Calculated properties

Q: What does EAM (force field) give for Al3CuPd2 [P-3m1] (remark: without LO-TO splitting)?
A: The top zone-centre optical mode is 255 cm-1.

Task: estimate the r²SCAN result for CsCl-type cesium auride (remark: without LO-TO splitting).
Answer: top zone-centre optical mode 58 cm-1

Task: estimate the HSE result for Ti2W3Ta2 [R-3m] (lattice parameters set to Ta2W3Mo2 values).
Answer: density of states N(E) averaged over approximately EF ± 0.2 eV 0.900 states/eV per atom

When VOCl (Pmmn) is measured, the ordered moment is 1.48 μB (orthorhombic, for V, 4 K).
Q: What does MS1 give for VOCl [Pmmn]?
A: The largest atomic spin magnetic moment is 1.875 Bohr magnetons.